Calculated properties

formula  symmetry  method  result
AuLa2S4  No. 14  DFT-r2SCAN  CBM effective mass 1.10 mₑ
CaHfIr2  No. 123  DFT-r2SCAN  Ca 3d projected DOS at the Fermi level (states/eV per Ca atom) 0.14; Hf 5d projected DOS at the Fermi level (states/eV per Hf atom) 0.20; Ir 5d projected DOS at the Fermi level (states/eV per Ir atom) 0.26
Br4Cl3Nb3S  No. 156  DFT-r2SCAN  r2SCAN gap without SOC 1.03 eV
AlMg14NiO16  No. 47  r²SCAN+U  magnitude of e²qQ/h at the Al site 17.5 MHz; highest NQR transition frequency for Al 5.07 MHz